Simulation summary

r²SCAN+rVV10 gives methylsilane adsorbed on methylated a-SiO₂ (SiOCH model) with 2.8 Si-CH₃ and 1.4 OH per nm² (1.45 nm² surface unit cell) (remark: one patch of a glass that a learned potential made; the slab may have a lower form) a change in the cell's dipole moment on adsorption (positive if its positive end points outward) of -0.09 e Å, a ZPE correction to E_ads of 0.03 eV and an adsorption entropy from harmonic vibrational frequencies at 250 °C and 1 bar of -128 J/(mol K).